r²SCAN gives the (100) surface of Rb2TiCl4Br2 (I4/mmm) (10.7 Å film) an electron affinity of 4.9 eV.
r2SCAN+D3(BJ)-ATM gives a two-dimensional crystal of MoReS4 (Pm) (1 layer) an electron affinity of 4.4 eV.
HISS gives the (001) CaPtH4 surface (Immm) (10.2 Å film) an electron affinity of 4.4 eV.
HSE12s+SOC gives a two-dimensional crystal of TaWReS6 (Cm) (2 layers) (remark: doubtful) an electron affinity of 4.5 eV.
HISS gives the (11-20) In2Al2BAs5 surface (R3m) (8.0 Å film) an electron affinity of 3.8 eV.
LDA gives the (010) surface of MnSbSe2Br (Pnma) (7.9 Å film) (remark: not the ground state) an electron affinity of 4.6 eV.
HSE predicts that the (010) Pb3CdSeTe3 surface (Amm2) (8.8 Å film) has an electron affinity of 3.4 eV.
r2SCAN+D3(BJ) gives a two-dimensional crystal of WSTe (R3m) (2 layers) (remark: doubtful) an electron affinity of 3.1 eV.
rev-vdW-DF2 gives a two-dimensional crystal of Hf2ZrS3Se3 (P31m) (3 layers) (remark: doubtful) an electron affinity of 5.3 eV.
r²SCAN predicts that a (110)-oriented surface of ScNbO4 (scandium niobate) (C2/c) (9.0 Å film) has an electron affinity of 2.7 eV.
BEEF-vdW gives the (11-20) In4AlN3P2 surface (R3m) (5.5 Å film) an electron affinity of 4.7 eV.
BEEF-vdW gives the (001) K2MgH4 surface (I4/mmm) (20.1 Å film) an electron affinity of 1.5 eV.
r²SCAN gives the (100) InMnF3 surface (Ama2) (6.1 Å film) (remark: not the ground state) an electron affinity of 2.7 eV.
rev-vdW-DF2 predicts that the (110) Ba2Se3 surface (I4_1md) (12.8 Å film) has an electron affinity of 3.6 eV.
GGA-PBEsol gives the (10-10) surface of Ga6P5As (P31m) (5.8 Å film) an electron affinity of 4.6 eV.
GGA-PBEsol predicts that the (11-20) Na2AgAuTe2 surface (P-6m2) (9.3 Å film) has an electron affinity of 3.3 eV.
GGA-PBEsol predicts that the (100) CsVS3 surface (P-1) (10.3 Å film) has an electron affinity of 4.1 eV.
r²SCAN gives the (010) surface of GaAl4P4As (Cm) (7.8 Å film) an electron affinity of 4.2 eV.
r2SCAN-L predicts that a two-dimensional crystal of ZrSnS2Se2 (C2/m) (3 layers) has an electron affinity of 6.0 eV.
HSE gives the (100) Rb3AuI2 surface (I4/mmm) (7.6 Å film) an electron affinity of 1.8 eV.
HSE predicts that the (100) K2LiScCl6 surface (I4/m) (10.3 Å film) has an electron affinity of 2.9 eV.
mTASK predicts that a two-dimensional crystal of WSSe (Pnnm) (3 layers) has an electron affinity of 3.4 eV.
GGA-PBEsol predicts that the (11-20) SiSn surface (P6_3mc) (8.4 Å film, hydrogen-capped) has an electron affinity of 3.3 eV.
HSE predicts that a (100)-oriented surface of CsGaBr4 (cesium tetrabromogallate) (Pnma) (6.1 Å film) has an electron affinity of 2.6 eV.